Simulation summary

## Ga$_{5}$Sb$_{3}$Se$_{3}$ [Pmm2]
HSE12s results
computed band-gap energy: 0.85 eV

## Pd$_{4}$Au$_{3}$Sn [I4/mmm]
HSE12s results
average DOS within approximately ±0.2 eV of the Fermi level: 0.285 states/eV per atom

## La$_{2}$Pd$_{4}$P$_{3}$(100) surface [I$\bar{4}$m2], 8.3 Å thick film
mBEEF results
remark: doubtful: it includes the strain energy of another functional's geometry
surface formation energy: 1.21 J m-2

## Ni3Co4Al [P4/mmm]
PBEsol+DMFT results
long-time d-shell moment in the paramagnet (maximum over sites): 0.810 Bohr magnetons
instantaneous d-shell moment (maximum over sites): 1.591 Bohr magnetons
quasiparticle mass enhancement: 2.216

## Mo2GaC MAX phase [P63/mmc], In substituting for Mo, 1 in 16
r2SCAN results
ΔE$_{sub}$: 2.43 eV

## TiV$_{2}$Si$_{6}$ [C222]
PBEsol results
average DOS within approximately ±0.4 eV of the Fermi level: 0.379 states/eV per atom

## Sr$_{6}$MgAg [I4/mmm]
HSE06 results
remark: doubtful: it includes the strain energy of another functional's geometry
formation energy from the elements: -0.04 eV atom⁻¹

## RuPt2Al4 [R-3m], (11-20) surface, 10.5 Å film
HSE06 results
remark: doubtful: it includes the strain energy of another functional's geometry
surface formation energy: 1.90 J m-2